DFT results

Formula & Symmetry & Case & Method & Electronic density of states near the Fermi level (within about 0.4 eV) [states/eV per atom] \\
\hline
CuHf$_2$Sb$_3$ & P$\bar{4}$m2 & V$_{Sb}^{0}$ defect (8-fold site), supercell size: 24 atoms & PBE & 0.582 \\
WRe$_2$O$_9$ & P4/mmm & N$_{O}$ defect (site 1 of 4), with 5.56% nitrogen & PBEsol & 0.171 \\